Relaxed structures from a DFT study of these cases, among others:
- the reaction 1/2 F2(g) → F(surface) on initially bare NiSi(010), in the setting Pnma, whose b is the shortest axis, after adsorbing 0.9 F per nm²
- the reaction F(g) → F(surface) on initially bare NiSi(010), in the setting Pnma, whose b is the shortest axis, after adsorbing 0.9 F per nm²
- the reaction HF(g) → F(surface) + 1/2 H2(g) on initially bare NiSi(010), in the setting Pnma, whose b is the shortest axis, after adsorbing 0.9 F per nm²
- the removal of one surface atom as Ni(g) on bare NiSi(010), in the setting Pnma, whose b is the shortest axis
- the reaction 1/2 F2(g) → F(surface) on initially bare NiSi(010), in the setting Pnma, whose b is the shortest axis, after adsorbing 3.5 F per nm²
- the reaction F(g) → F(surface) on initially bare NiSi(010), in the setting Pnma, whose b is the shortest axis, after adsorbing 3.5 F per nm²
- the reaction HF(g) → F(surface) + 1/2 H2(g) on initially bare NiSi(010), in the setting Pnma, whose b is the shortest axis, after adsorbing 3.5 F per nm²
- the removal of one surface atom as NiF2(g) on initially bare NiSi(010), in the setting Pnma, whose b is the shortest axis, after adsorbing 3.5 F per nm²

They can include metastable forms and reference structures, such as a clean host or a free molecule. Learned potentials proposed many of the starting structures, and made any amorphous part.

The surface at one coverage (FNi40Si40), relaxed in r2SCAN+rVV10 with the first 32 atoms held:
81
Lattice="10.1792 0 0 0 11.0949 0 0 0 26" pbc="T T F"
Si 4.181 0.468 2
Si 9.271 0.468 2
Si 1.636 2.305 2
Si 6.726 2.305 2
Ni 5.048 3.819 2
Ni 10.138 3.819 2
Ni 2.503 4.502 2
Ni 7.593 4.502 2
Si 4.181 6.016 2
Si 9.271 6.016 2
Si 1.636 7.853 2
Si 6.726 7.853 2
Ni 5.048 9.367 2
Ni 10.138 9.367 2
Ni 2.503 10.049 2
Ni 7.593 10.049 2
Ni 2.586 1.045 3.674
Ni 7.676 1.045 3.674
Ni 0.041 1.728 3.674
Ni 5.131 1.728 3.674
Si 3.453 3.242 3.674
Si 8.543 3.242 3.674
Si 0.908 5.079 3.674
Si 5.998 5.079 3.674
Ni 2.586 6.593 3.674
Ni 7.676 6.593 3.674
Ni 0.041 7.276 3.674
Ni 5.131 7.276 3.674
Si 3.453 8.79 3.674
Si 8.543 8.79 3.674
Si 0.908 10.626 3.674
Si 5.998 10.626 3.674
Si 4.181 0.29 5.184
Si 9.265 0.284 5.177
Si 1.633 2.489 5.186
Si 6.721 2.479 5.183
Ni 5.014 3.927 5.359
Ni 10.103 3.936 5.382
Ni 2.481 4.609 5.381
Ni 7.572 4.605 5.374
Si 4.163 6.126 5.427
Si 9.248 6.12 5.412
Si 1.626 7.75 5.419
Si 6.716 7.736 5.442
Ni 5.031 9.261 5.365
Ni 10.119 9.263 5.363
Ni 2.472 9.944 5.357
Ni 7.557 9.94 5.354
Ni 2.578 1.057 6.6
Ni 7.666 1.052 6.601
Ni 0.034 1.704 6.585
Ni 5.124 1.71 6.603
Si 8.508 3.146 6.889
Si 3.42 3.154 6.898
Si 0.871 10.709 6.898
Si 5.961 10.702 6.9
Si 0.901 5.036 7.199
Si 6.051 5.021 7.164
Ni 0 7.233 7.195
Si 3.506 8.874 7.17
Si 8.583 8.866 7.164
Ni 2.535 6.653 7.258
Ni 7.653 6.654 7.299
Ni 5.091 7.223 7.256
Ni 5.025 3.381 8.479
Ni 10.079 3.37 8.475
Ni 2.465 10.508 8.502
Ni 7.552 10.497 8.501
Si 4.272 0.881 8.568
Si 9.342 0.899 8.563
Si 1.702 1.899 8.55
Si 6.815 1.892 8.567
Ni 2.415 4.126 8.582
Ni 7.528 4.118 8.584
Si 4.122 5.539 8.585
Si 1.571 8.346 8.575
Si 6.682 8.32 8.628
Ni 4.979 9.752 8.615
Ni 10.052 9.77 8.607
Si 9.217 5.612 8.745
F 9.564 6.201 10.201

The surface at one coverage (F4Ni40Si40), relaxed in r2SCAN+rVV10 with the first 32 atoms held:
84
Lattice="10.1792 0 0 0 11.0949 0 0 0 26" pbc="T T F"
Si 4.181 0.468 2
Si 9.271 0.468 2
Si 1.636 2.305 2
Si 6.726 2.305 2
Ni 5.048 3.819 2
Ni 10.138 3.819 2
Ni 2.503 4.502 2
Ni 7.593 4.502 2
Si 4.181 6.016 2
Si 9.271 6.016 2
Si 1.636 7.853 2
Si 6.726 7.853 2
Ni 5.048 9.367 2
Ni 10.138 9.367 2
Ni 2.503 10.049 2
Ni 7.593 10.049 2
Ni 2.586 1.045 3.674
Ni 7.676 1.045 3.674
Ni 0.041 1.728 3.674
Ni 5.131 1.728 3.674
Si 3.453 3.242 3.674
Si 8.543 3.242 3.674
Si 0.908 5.079 3.674
Si 5.998 5.079 3.674
Ni 2.586 6.593 3.674
Ni 7.676 6.593 3.674
Ni 0.041 7.276 3.674
Ni 5.131 7.276 3.674
Si 3.453 8.79 3.674
Si 8.543 8.79 3.674
Si 0.908 10.626 3.674
Si 5.998 10.626 3.674
Si 4.172 5.801 5.156
Si 9.261 5.801 5.156
Si 1.627 8.068 5.156
Si 6.716 8.068 5.156
Si 4.172 0.59 5.43
Si 9.262 0.59 5.43
Si 1.627 2.184 5.43
Si 6.717 2.184 5.43
Ni 5.028 3.696 5.373
Ni 10.117 3.696 5.373
Ni 2.463 4.367 5.381
Ni 7.553 4.367 5.381
Ni 5.008 9.501 5.381
Ni 10.098 9.501 5.381
Ni 2.483 10.173 5.373
Ni 7.573 10.173 5.373
Ni 2.572 6.615 6.524
Ni 7.662 6.615 6.524
Ni 0.027 7.253 6.524
Ni 5.117 7.253 6.524
Si 0.87 5.173 6.87
Si 5.96 5.173 6.87
Si 3.415 8.695 6.87
Si 8.504 8.695 6.87
Ni 2.577 1.085 7.24
Ni 7.667 1.085 7.24
Ni 0.032 1.689 7.24
Ni 5.122 1.689 7.24
Si 3.475 3.272 7.205
Si 8.565 3.272 7.205
Si 0.93 10.597 7.205
Si 6.02 10.597 7.205
Ni 2.467 4.969 8.427
Ni 7.557 4.969 8.427
Ni 5.013 8.9 8.426
Ni 10.102 8.9 8.426
Si 4.261 6.448 8.512
Si 9.351 6.448 8.512
Si 1.716 7.421 8.512
Si 6.806 7.421 8.512
Ni 4.982 4.216 8.563
Ni 10.072 4.216 8.563
Ni 2.438 9.653 8.563
Ni 7.527 9.653 8.563
Si 4.135 0.049 8.731
Si 9.225 0.049 8.731
Si 1.59 2.725 8.731
Si 6.68 2.725 8.732
F 4.463 0.595 10.198
F 9.553 0.595 10.198
F 1.917 2.178 10.198
F 7.007 2.178 10.198

The surface at one coverage (F8Ni40Si40), relaxed in r2SCAN+rVV10 with the first 32 atoms held:
88
Lattice="10.1792 0 0 0 11.0949 0 0 0 26" pbc="T T F"
Si 4.181 0.468 2
Si 9.271 0.468 2
Si 1.636 2.305 2
Si 6.726 2.305 2
Ni 5.048 3.819 2
Ni 10.138 3.819 2
Ni 2.503 4.502 2
Ni 7.593 4.502 2
Si 4.181 6.016 2
Si 9.271 6.016 2
Si 1.636 7.853 2
Si 6.726 7.853 2
Ni 5.048 9.367 2
Ni 10.138 9.367 2
Ni 2.503 10.049 2
Ni 7.593 10.049 2
Ni 2.586 1.045 3.674
Ni 7.676 1.045 3.674
Ni 0.041 1.728 3.674
Ni 5.131 1.728 3.674
Si 3.453 3.242 3.674
Si 8.543 3.242 3.674
Si 0.908 5.079 3.674
Si 5.998 5.079 3.674
Ni 2.586 6.593 3.674
Ni 7.676 6.593 3.674
Ni 0.041 7.276 3.674
Ni 5.131 7.276 3.674
Si 3.453 8.79 3.674
Si 8.543 8.79 3.674
Si 0.908 10.626 3.674
Si 5.998 10.626 3.674
Si 4.176 0.466 5.332
Si 9.266 0.466 5.332
Si 1.631 2.308 5.332
Si 6.721 2.308 5.332
Si 4.176 6.014 5.332
Si 9.266 6.014 5.332
Si 1.631 7.855 5.332
Si 6.721 7.855 5.332
Ni 5.04 3.818 5.351
Ni 10.13 3.818 5.351
Ni 2.495 4.503 5.351
Ni 7.585 4.503 5.351
Ni 5.04 9.365 5.351
Ni 10.13 9.365 5.351
Ni 2.495 10.051 5.351
Ni 7.585 10.051 5.35
Ni 2.603 1.065 7.019
Ni 7.692 1.065 7.019
Ni 0.058 1.708 7.019
Ni 5.148 1.708 7.019
Si 3.446 3.159 6.97
Si 8.535 3.159 6.97
Si 0.901 5.162 6.97
Si 5.99 5.162 6.97
Ni 2.603 6.613 7.019
Ni 7.692 6.613 7.019
Ni 0.058 7.256 7.019
Ni 5.148 7.256 7.019
Si 3.445 8.707 6.97
Si 8.535 8.707 6.97
Si 0.901 10.709 6.97
Si 5.99 10.709 6.97
Ni 4.999 3.845 8.378
Ni 10.088 3.845 8.378
Ni 2.454 4.476 8.378
Ni 7.543 4.476 8.378
Ni 4.999 9.393 8.378
Ni 10.088 9.393 8.378
Ni 2.454 10.023 8.378
Ni 7.543 10.023 8.378
Si 4.16 0.379 8.64
Si 9.249 0.379 8.64
Si 1.615 2.395 8.64
Si 6.704 2.395 8.64
Si 4.16 5.926 8.64
Si 9.249 5.926 8.64
Si 1.614 7.942 8.64
Si 6.704 7.942 8.64
F 4.276 0.988 10.111
F 9.366 0.988 10.111
F 1.731 1.786 10.111
F 6.821 1.786 10.111
F 4.276 6.535 10.111
F 9.365 6.535 10.111
F 1.731 7.333 10.111
F 6.821 7.333 10.111

The surface at one coverage (F12Ni40Si40), relaxed in r2SCAN+rVV10 with the first 32 atoms held:
92
Lattice="10.1792 0 0 0 11.0949 0 0 0 26" pbc="T T F"
Si 4.181 0.468 2
Si 9.271 0.468 2
Si 1.636 2.305 2
Si 6.726 2.305 2
Ni 5.048 3.819 2
Ni 10.138 3.819 2
Ni 2.503 4.502 2
Ni 7.593 4.502 2
Si 4.181 6.016 2
Si 9.271 6.016 2
Si 1.636 7.853 2
Si 6.726 7.853 2
Ni 5.048 9.367 2
Ni 10.138 9.367 2
Ni 2.503 10.049 2
Ni 7.593 10.049 2
Ni 2.586 1.045 3.674
Ni 7.676 1.045 3.674
Ni 0.041 1.728 3.674
Ni 5.131 1.728 3.674
Si 3.453 3.242 3.674
Si 8.543 3.242 3.674
Si 0.908 5.079 3.674
Si 5.998 5.079 3.674
Ni 2.586 6.593 3.674
Ni 7.676 6.593 3.674
Ni 0.041 7.276 3.674
Ni 5.131 7.276 3.674
Si 3.453 8.79 3.674
Si 8.543 8.79 3.674
Si 0.908 10.626 3.674
Si 5.998 10.626 3.674
Si 4.144 0.446 5.295
Si 9.234 0.446 5.295
Si 1.69 2.34 5.322
Si 6.779 2.34 5.322
Ni 5.041 3.81 5.275
Ni 10.13 3.81 5.275
Si 4.171 5.999 5.322
Si 9.26 5.999 5.322
Si 1.596 7.828 5.344
Si 6.686 7.828 5.344
Ni 2.49 10.016 5.346
Ni 7.58 10.016 5.346
Ni 2.485 4.504 5.415
Ni 7.574 4.504 5.415
Ni 5.035 9.383 5.395
Ni 10.124 9.383 5.395
Ni 0.087 1.755 6.811
Ni 5.176 1.755 6.812
Ni 2.696 1.139 6.987
Ni 7.786 1.139 6.986
Si 3.557 3.228 7.014
Si 8.647 3.228 7.014
Si 0.773 5.037 7.016
Si 5.862 5.038 7.016
Ni 2.527 6.553 7.018
Ni 7.617 6.553 7.018
Si 3.405 8.643 6.979
Si 8.494 8.643 6.98
Si 0.971 10.805 6.983
Si 6.061 10.805 6.983
Ni 0.015 7.179 7.053
Ni 5.105 7.18 7.053
Ni 5.012 9.402 8.271
Ni 10.102 9.402 8.271
Ni 2.377 4.407 8.385
Ni 7.466 4.407 8.385
Ni 2.496 10.049 8.363
Ni 7.586 10.049 8.363
Si 4.222 0.398 8.545
Si 9.312 0.399 8.544
Si 1.577 7.958 8.626
Si 6.667 7.959 8.626
Ni 4.965 3.925 8.692
Ni 10.055 3.924 8.692
Si 3.994 5.936 8.68
Si 9.083 5.935 8.679
F 4.692 1.179 9.854
F 9.784 1.182 9.852
F 9.289 6.548 10.132
F 4.201 6.551 10.131
F 1.689 7.391 10.113
F 6.779 7.391 10.113
Si 1.885 3.508 10.355
Si 6.978 3.502 10.353
F 2.232 1.98 10.575
F 7.317 1.971 10.567
F 0.297 3.573 10.756
F 5.39 3.571 10.753
F 2.569 4.305 11.532
F 7.664 4.291 11.534

The surface at one coverage (F16Ni40Si40), relaxed in r2SCAN+rVV10 with the first 32 atoms held:
96
Lattice="10.1792 0 0 0 11.0949 0 0 0 26" pbc="T T F"
Si 4.181 0.468 2
Si 9.271 0.468 2
Si 1.636 2.305 2
Si 6.726 2.305 2
Ni 5.048 3.819 2
Ni 10.138 3.819 2
Ni 2.503 4.502 2
Ni 7.593 4.502 2
Si 4.181 6.016 2
Si 9.271 6.016 2
Si 1.636 7.853 2
Si 6.726 7.853 2
Ni 5.048 9.367 2
Ni 10.138 9.367 2
Ni 2.503 10.049 2
Ni 7.593 10.049 2
Ni 2.586 1.045 3.674
Ni 7.676 1.045 3.674
Ni 0.041 1.728 3.674
Ni 5.131 1.728 3.674
Si 3.453 3.242 3.674
Si 8.543 3.242 3.674
Si 0.908 5.079 3.674
Si 5.998 5.079 3.674
Ni 2.586 6.593 3.674
Ni 7.676 6.593 3.674
Ni 0.041 7.276 3.674
Ni 5.131 7.276 3.674
Si 3.453 8.79 3.674
Si 8.543 8.79 3.674
Si 0.908 10.626 3.674
Si 5.998 10.626 3.674
Si 4.127 0.463 5.283
Si 9.216 0.463 5.283
Si 1.688 2.308 5.318
Si 6.778 2.308 5.318
Ni 5.063 3.796 5.318
Ni 10.153 3.796 5.318
Si 4.162 5.95 5.282
Si 9.252 5.95 5.282
Si 1.592 7.916 5.261
Si 6.681 7.915 5.261
Ni 2.485 10.046 5.332
Ni 7.574 10.046 5.333
Ni 2.472 4.468 5.393
Ni 7.561 4.468 5.393
Ni 5.026 9.432 5.463
Ni 10.116 9.432 5.463
Ni 0.049 1.687 6.804
Ni 5.138 1.688 6.805
Ni 2.513 6.575 6.777
Ni 7.603 6.574 6.778
Ni 0.028 7.278 6.875
Ni 5.118 7.278 6.875
Ni 2.669 1.142 7.017
Ni 7.758 1.142 7.017
Si 3.372 8.664 7.018
Si 8.461 8.663 7.018
Si 3.704 3.369 7.138
Si 8.795 3.37 7.139
Si 0.675 5.232 7.059
Si 5.763 5.232 7.059
Si 1.03 10.755 7.08
Si 6.12 10.755 7.081
Ni 1.567 3.353 7.576
Ni 6.658 3.353 7.576
Ni 5.017 9.33 8.375
Ni 10.107 9.33 8.375
Si 4.218 0.381 8.511
Si 9.308 0.381 8.511
Si 1.525 7.846 8.537
Si 6.614 7.846 8.537
Ni 2.505 9.955 8.559
Ni 7.595 9.954 8.559
Ni 4.789 4.264 8.818
Ni 9.878 4.267 8.818
Si 1.912 3.383 9.73
Si 7.003 3.38 9.729
F 1.911 6.893 9.764
F 7 6.893 9.764
F 4.602 1.17 9.854
F 9.692 1.17 9.854
F 3.268 4.217 10.141
F 8.358 4.214 10.143
F 2.085 2.026 10.506
F 7.175 2.022 10.504
Si 4.492 8.99 10.504
Si 9.582 8.988 10.503
F 0.85 4.217 10.632
F 5.939 4.212 10.632
F 3.044 9.607 10.866
F 8.133 9.605 10.866
F 4.394 7.476 10.959
F 9.483 7.474 10.957
F 0.377 9.701 11.517
F 5.466 9.704 11.517

The surface at one coverage (F24Ni40Si40), relaxed in r2SCAN+rVV10 with the first 32 atoms held:
104
Lattice="10.1792 0 0 0 11.0949 0 0 0 26" pbc="T T F"
Si 4.181 0.468 2
Si 9.271 0.468 2
Si 1.636 2.305 2
Si 6.726 2.305 2
Ni 5.048 3.819 2
Ni 10.138 3.819 2
Ni 2.503 4.502 2
Ni 7.593 4.502 2
Si 4.181 6.016 2
Si 9.271 6.016 2
Si 1.636 7.853 2
Si 6.726 7.853 2
Ni 5.048 9.367 2
Ni 10.138 9.367 2
Ni 2.503 10.049 2
Ni 7.593 10.049 2
Ni 2.586 1.045 3.674
Ni 7.676 1.045 3.674
Ni 0.041 1.728 3.674
Ni 5.131 1.728 3.674
Si 3.453 3.242 3.674
Si 8.543 3.242 3.674
Si 0.908 5.079 3.674
Si 5.998 5.079 3.674
Ni 2.586 6.593 3.674
Ni 7.676 6.593 3.674
Ni 0.041 7.276 3.674
Ni 5.131 7.276 3.674
Si 3.453 8.79 3.674
Si 8.543 8.79 3.674
Si 0.908 10.626 3.674
Si 5.998 10.626 3.674
Si 9.289 0.43 5.327
Si 4.13 0.495 5.312
Si 6.649 2.334 5.287
Ni 5.011 3.88 5.278
Ni 7.575 4.437 5.307
Ni 2.485 4.526 5.257
Si 4.13 6.042 5.312
Si 9.289 5.978 5.327
Si 6.649 7.882 5.287
Ni 5.011 9.428 5.278
Ni 7.575 9.985 5.307
Ni 2.485 10.074 5.257
Si 1.722 2.34 5.411
Si 1.722 7.887 5.411
Ni 10.149 3.824 5.519
Ni 10.149 9.371 5.519
Ni 7.564 0.895 6.775
Ni 5.069 1.8 6.811
Ni 7.564 6.443 6.775
Ni 5.069 7.347 6.811
Si 8.416 2.979 6.889
Si 8.416 8.526 6.889
Ni 2.656 1.111 7.018
Ni 0.054 1.683 7.027
Ni 2.655 6.659 7.018
Ni 0.054 7.23 7.027
Si 1.384 4.796 7.197
Si 5.491 5.152 7.153
Si 1.384 10.343 7.197
Si 5.491 10.699 7.153
Ni 3.544 3.622 7.357
Ni 3.544 9.169 7.357
Ni 7.349 4.406 8.183
Ni 7.349 9.953 8.183
Ni 9.863 3.858 8.358
Ni 9.863 9.405 8.358
Si 8.945 0.415 8.523
Si 1.738 2.719 8.538
Si 8.945 5.962 8.523
Si 1.738 8.267 8.538
Ni 0.977 0.53 8.925
Ni 0.977 6.077 8.925
F 6.292 2.955 9.093
F 6.292 8.502 9.093
Si 4.643 3.072 9.203
Si 4.643 8.62 9.203
F 8.229 0.985 9.847
F 8.229 6.532 9.847
F 4.403 1.658 9.884
F 4.403 7.206 9.883
F 2.127 2.942 10.108
F 2.127 8.489 10.108
F 4.528 4.158 10.354
F 4.528 9.706 10.354
F 2.207 0.219 10.608
Si 9.404 3.694 10.552
F 2.207 5.766 10.607
Si 9.404 9.241 10.552
F 7.882 3.784 10.983
F 7.882 9.331 10.983
F 9.96 2.355 11.191
F 9.96 7.902 11.191
F 10.093 4.846 11.416
F 10.093 10.393 11.416
Si 2.547 0.109 12.164
Si 2.547 5.657 12.164
F 3.995 0.621 12.386
F 3.996 6.168 12.386
F 2.433 4.17 12.599
F 2.433 9.717 12.6
F 1.556 1.007 12.951
F 1.556 6.554 12.951

The surface at one coverage (F24Ni40Si40), relaxed in r2SCAN+rVV10 with the first 32 atoms held:
104
Lattice="10.1792 0 0 0 11.0949 0 0 0 26" pbc="T T F"
Si 4.181 0.468 2
Si 9.271 0.468 2
Si 1.636 2.305 2
Si 6.726 2.305 2
Ni 5.048 3.819 2
Ni 10.138 3.819 2
Ni 2.503 4.502 2
Ni 7.593 4.502 2
Si 4.181 6.016 2
Si 9.271 6.016 2
Si 1.636 7.853 2
Si 6.726 7.853 2
Ni 5.048 9.367 2
Ni 10.138 9.367 2
Ni 2.503 10.049 2
Ni 7.593 10.049 2
Ni 2.586 1.045 3.674
Ni 7.676 1.045 3.674
Ni 0.041 1.728 3.674
Ni 5.131 1.728 3.674
Si 3.453 3.242 3.674
Si 8.543 3.242 3.674
Si 0.908 5.079 3.674
Si 5.998 5.079 3.674
Ni 2.586 6.593 3.674
Ni 7.676 6.593 3.674
Ni 0.041 7.276 3.674
Ni 5.131 7.276 3.674
Si 3.453 8.79 3.674
Si 8.543 8.79 3.674
Si 0.908 10.626 3.674
Si 5.998 10.626 3.674
Si 9.387 0.327 5.266
Si 1.675 2.306 5.254
Ni 4.978 3.884 5.335
Ni 10.156 3.861 5.294
Si 4.155 6.004 5.346
Si 6.697 7.942 5.327
Ni 7.595 10.121 5.285
Si 4.214 0.483 5.361
Si 6.41 2.227 5.387
Ni 2.485 4.443 5.394
Ni 7.524 4.473 5.361
Si 9.176 6.009 5.354
Si 1.619 7.787 5.36
Ni 0.011 9.313 5.376
Ni 4.99 9.414 5.357
Ni 2.474 10.001 5.354
Ni 8.51 2.215 5.834
Ni 2.623 0.877 6.863
Ni 2.611 6.578 6.942
Ni 0.013 7.191 6.941
Si 3.444 8.641 6.872
Ni 0.415 1.641 6.988
Ni 4.752 2 7.045
Si 0.94 5.053 6.989
Ni 7.674 6.862 7.019
Ni 5.183 7.196 7.02
Si 8.71 8.951 7.058
Si 6.215 5.115 7.201
Si 0.828 10.555 7.172
Ni 6.563 9.3 7.343
Si 6.442 0.543 7.431
Si 2.567 2.999 7.51
Ni 4.023 4.7 7.493
Ni 8.876 4.809 7.509
Ni 8.626 0.166 7.601
Ni 6.883 3.029 7.586
Ni 4.473 10.594 7.682
Si 8.959 2.569 8.063
F 1.106 9.731 8.607
Ni 0.687 3.644 8.683
Si 5.21 8.598 8.923
Ni 3.037 8.965 8.995
Si 9.003 6.028 9.372
F 10.175 7.138 9.392
Si 3.413 5.049 9.595
Si 3.711 11.092 9.62
Si 6.524 3.071 9.76
F 1.795 5.285 9.778
Si 8.657 10.831 9.79
F 7.716 6.815 9.861
F 2.493 0.939 9.994
F 5.36 2.092 10.238
F 9.033 9.343 10.211
F 6.149 4.507 10.335
F 3.97 6.334 10.358
F 5.743 8.473 10.407
F 7.25 11.065 10.487
F 9.716 0.59 10.614
F 9.342 5.124 10.645
F 7.763 2.659 10.677
F 0.795 2.929 10.699
F 3.55 3.876 10.667
F 2.122 8.368 10.764
F 4.415 10.881 11.016
F 0.203 7.458 12.197
Si 1.448 8.38 12.207
Si 0.917 3.092 12.268
F 1.07 9.855 12.511
F 1.395 4.538 12.593
F 1.952 2.051 12.777
F 9.707 2.832 12.91
F 2.509 7.857 13.211

The surface at one coverage (F32Ni40Si40, net moment 0.4 μB), relaxed in r2SCAN+rVV10 with the first 32 atoms held:
112
Lattice="10.1792 0 0 0 11.0949 0 0 0 26" pbc="T T F"
Si 4.181 0.468 2
Si 9.271 0.468 2
Si 1.636 2.305 2
Si 6.726 2.305 2
Ni 5.048 3.819 2
Ni 10.138 3.819 2
Ni 2.503 4.502 2
Ni 7.593 4.502 2
Si 4.181 6.016 2
Si 9.271 6.016 2
Si 1.636 7.853 2
Si 6.726 7.853 2
Ni 5.048 9.367 2
Ni 10.138 9.367 2
Ni 2.503 10.049 2
Ni 7.593 10.049 2
Ni 2.586 1.045 3.674
Ni 7.676 1.045 3.674
Ni 0.041 1.728 3.674
Ni 5.131 1.728 3.674
Si 3.453 3.242 3.674
Si 8.543 3.242 3.674
Si 0.908 5.079 3.674
Si 5.998 5.079 3.674
Ni 2.586 6.593 3.674
Ni 7.676 6.593 3.674
Ni 0.041 7.276 3.674
Ni 5.131 7.276 3.674
Si 3.453 8.79 3.674
Si 8.543 8.79 3.674
Si 0.908 10.626 3.674
Si 5.998 10.626 3.674
Si 4.206 0.457 5.289
Si 9.276 0.472 5.324
Si 1.551 2.393 5.279
Ni 2.492 4.5 5.28
Ni 7.58 4.491 5.31
Si 4.195 5.967 5.26
Si 9.244 6.059 5.316
Si 1.552 7.891 5.327
Ni 2.501 10.036 5.297
Ni 7.584 10.042 5.318
Si 6.661 2.269 5.378
Ni 5.02 3.803 5.439
Ni 10.072 3.856 5.397
Si 6.702 7.873 5.355
Ni 5.042 9.366 5.422
Ni 10.089 9.381 5.421
Ni 2.502 1.06 6.673
Ni 2.575 6.601 6.765
Ni 7.666 0.998 6.945
Ni 5.096 1.635 6.948
Ni 0.009 1.725 6.898
Ni 7.645 6.64 6.901
Ni 5.127 7.132 6.877
Si 8.357 3.078 7.037
Ni 0.009 7.233 6.953
Si 3.373 8.598 6.97
Si 3.224 3.034 7.136
Si 1.17 4.925 7.111
Si 6.276 4.844 7.239
Si 8.369 8.716 7.158
Si 6.18 10.457 7.205
Si 1.42 10.294 7.386
Ni 4.095 4.988 7.461
Ni 9.224 5.054 7.468
Ni 4.028 10.612 7.485
Ni 9.476 10.638 7.474
Ni 2.247 4.12 8.837
Ni 7.59 4.111 8.844
F 0.468 2.164 8.929
Ni 2.676 9.357 8.927
Ni 7.574 9.982 8.869
F 4.895 1.776 9.086
F 0.333 7.221 9.078
F 5.4 7.224 9.128
Si 4.245 6.123 9.349
Si 9.885 0.753 9.564
Si 9.754 5.794 9.615
Si 4.623 0.184 9.656
F 3.04 7.039 9.857
F 9.264 10.347 10.004
F 6.167 0.094 10.141
F 8.64 1.581 10.109
F 4.299 9.655 10.098
F 9.017 4.33 10.189
F 1.016 5.224 10.2
F 7.093 8.724 10.273
F 6.543 3.357 10.458
F 0.902 0.607 10.61
F 4.634 5.22 10.585
F 2.617 3.167 10.717
F 8.908 6.618 10.669
F 1.627 9.124 10.704
F 3.652 0.72 10.785
F 5.755 7.467 11.637
Si 6.727 8.745 12
F 0.462 3.058 12.062
Si 6.545 3.449 12.058
F 7.728 10.033 12.066
Si 2.007 3.18 12.195
Si 1.685 8.975 12.299
F 5.08 3.165 12.501
F 7.013 4.867 12.454
F 7.499 2.359 12.604
F 2.44 7.652 12.597
F 5.483 9.595 12.558
F 2.39 4.549 12.822
F 0.219 8.899 12.788
F 2.421 10.208 12.877
F 2.575 1.999 13.015
F 7.602 7.885 13.018

The surface at one coverage (F32Ni40Si40, net moment 0.7 μB), relaxed in r2SCAN+rVV10 with the first 32 atoms held:
112
Lattice="10.1792 0 0 0 11.0949 0 0 0 26" pbc="T T F"
Si 4.181 0.468 2
Si 9.271 0.468 2
Si 1.636 2.305 2
Si 6.726 2.305 2
Ni 5.048 3.819 2
Ni 10.138 3.819 2
Ni 2.503 4.502 2
Ni 7.593 4.502 2
Si 4.181 6.016 2
Si 9.271 6.016 2
Si 1.636 7.853 2
Si 6.726 7.853 2
Ni 5.048 9.367 2
Ni 10.138 9.367 2
Ni 2.503 10.049 2
Ni 7.593 10.049 2
Ni 2.586 1.045 3.674
Ni 7.676 1.045 3.674
Ni 0.041 1.728 3.674
Ni 5.131 1.728 3.674
Si 3.453 3.242 3.674
Si 8.543 3.242 3.674
Si 0.908 5.079 3.674
Si 5.998 5.079 3.674
Ni 2.586 6.593 3.674
Ni 7.676 6.593 3.674
Ni 0.041 7.276 3.674
Ni 5.131 7.276 3.674
Si 3.453 8.79 3.674
Si 8.543 8.79 3.674
Si 0.908 10.626 3.674
Si 5.998 10.626 3.674
Si 6.661 7.974 5.24
Si 9.281 0.422 5.269
Si 4.16 0.469 5.277
Si 1.607 2.383 5.33
Ni 7.596 4.46 5.316
Si 4.168 6.002 5.308
Si 9.26 6.024 5.299
Ni 10.125 9.321 5.306
Ni 2.49 10.033 5.289
Ni 7.56 10.06 5.287
Si 6.709 2.28 5.376
Ni 5.059 3.814 5.426
Ni 2.478 4.502 5.368
Si 1.536 7.764 5.385
Ni 4.989 9.418 5.409
Ni 10.104 3.847 5.455
Ni 7.553 6.682 6.695
Ni 2.637 1.204 6.83
Ni 5.123 7.302 6.821
Ni 7.695 0.945 6.893
Ni 0.124 1.566 6.874
Ni 5.149 1.582 6.92
Si 3.271 8.541 6.889
Si 8.527 2.953 7.044
Ni 2.493 6.469 7.012
Ni 10.102 7.237 6.981
Si 3.509 3.2 7.108
Si 8.204 8.672 7.183
Si 6.137 10.469 7.2
Si 0.958 4.871 7.292
Ni 9.423 10.443 7.28
Si 1.394 10.481 7.32
Si 6.549 4.737 7.372
Ni 8.962 5.07 7.471
Ni 4.449 5.155 7.46
Ni 3.961 10.528 7.486
F 1.057 3.667 8.49
Ni 2.328 9.125 8.774
Ni 7.603 10.102 8.782
Ni 7.628 3.626 8.94
Ni 2.853 4.576 9.022
F 5.327 7.639 9.058
Si 9.052 6.061 9.443
Si 4.277 6.431 9.38
Si 4.013 0.353 9.479
F 0.053 1.302 9.534
F 5.015 1.606 9.544
F 10.054 7.325 9.538
F 7.666 6.687 9.936
F 3.056 7.445 9.854
F 7.437 0.728 9.988
F 2.647 0.919 10.049
F 9.187 10.418 10.223
Si 8.993 1.001 10.492
F 8.58 2.639 10.465
F 6.848 9.153 10.547
F 3.463 3.468 10.614
F 6.389 3.893 10.645
F 4.536 10.47 10.618
F 1.933 5.11 10.66
F 9.464 5.151 10.659
F 1.552 9.414 10.725
F 4.828 5.959 10.785
F 0.93 3.149 11.591
Si 2.351 3.796 11.834
F 9.227 0.917 12.038
Si 7.139 8.842 12.073
Si 6.466 3.552 12.204
F 1.026 7.383 12.185
F 8.596 8.309 12.199
Si 1.664 8.792 12.193
F 6.375 2.008 12.349
F 6.128 7.768 12.554
F 3.174 8.723 12.555
F 2.987 2.611 12.715
F 7.8 4.106 12.77
F 5.277 4.255 12.906
F 2.493 4.935 12.92
F 6.972 10.167 12.864
F 0.907 9.755 13.144
